gas-phase reaction between RuOF₄ and SiH₂Cl₂ yielding the addition product Ru(SiH₂ClO)ClF₄ by r2SCAN-D4 on a saddle from the learned potential OrbMol-v2 (remark: not checked against measurements; DFT didn't confirm this saddle) → triplet transition-state electronic energy versus separated reactants 93.7 kJ/mol